{"compound": "Ba3H5I", "space_group": "R3m", "method": "r2SCAN+rVV10", "formation energy per atom [eV per atom]": -0.88}
{"compound": "Bi3AuO6", "space_group": "P2/m", "method": "r²SCAN", "formation energy per atom [eV per atom]": -1.02}